{"compound": "bare, unpassivated (110) InP", "system": "O atom (bonded to P and In of the surface) of reacted RuO4 (split into O3Ru (on In and P) and O (on In and P)), coverage 0.68 per nm²", "method": "r2SCAN+rVV10", "remark": "other products may be lower", "bond length O-P (to the surface) [Å]": 1.52, "bond length O-In (to the surface) [Å]": 2.12, "height above the adsorbate-free surface's top heavy atom [Å]": 0.6}